Calculated properties

Sn on As's site in zinc-blende GaAs (F-43m) (charge 0, spin 1/2, about C1 symmetry, nucleus: As with 4 Ga at 2.44 to 2.46 Å, 4.06 Å from the atom with the most spin) was studied in PBEsol on HSE06 geometries (remark: probably depends on the cell's size; sensitive to the k-mesh), where its arsenic-75 quadrupolar coupling constant CQ equals 11.4 MHz and its N↑ − N↓ in the atom's Voronoi cell equals 0.037 electrons.